Within DFT-PBEsol, diffusion of the As interstitial or interstitialcy along the Σ5 (001) twist grain boundary in diamond-cubic Si (charge 0) (remark: not checked against measurements) is found to have a segregation energy from the same defect in bulk Si (negative if bound) of -1.75 eV.